Computed values

We ran hybrid DFT (HSE06) on an O vacancy near the interface of orthorhombic Hf0.5Zr0.5O2(100) on amorphous SiO2 (1.8 Å into the amorphous SiO2 from interface 1, total charge 0, reaction: Si-Si + H2 → Si-H + H-Si) (remark: one path at one site in one model; may include a change elsewhere in the stack; the products have a lower arrangement; not checked against measurements) and found that its ETS − EFS is 2.09 eV and its total-energy change from initial to final state is 0.27 eV.